Simulation summary

When tetragonal CsKOsO4 [No. 82] (constrained to the CsRbOsO4 lattice) is calculated with HISS+SOC, the lowest zone-centre optic mode frequency (negative when imaginary) is 48.43 cm-1.